Simulation summary

Calculations on CdRb4P2 [R-3m] (temperature: 300) with Boltzmann equation in PET-MAD, on a structure that the potential relaxed and DFT didn't yield a wave-like tunneling fraction of κL at room temperature from the Boltzmann transport equation with a machine learning potential of 12 %, a relative weight of the four-phonon channel in the scattering of phonons that carry heat, from MLIP-based Boltzmann transport at room temperature of 15 % and a cutoff MFP giving half of the total lattice thermal conductivity at room temperature by the BTE with a machine-learned force field of 12.5 nm. In the lab, YSr2SbO6 (tetragonal) shows a static permittivity of 10.9 (at 1 MHz). Calculations on YSr2SbO6 [R-3] with DFT-r2SCAN yield a low-frequency dielectric constant of 23.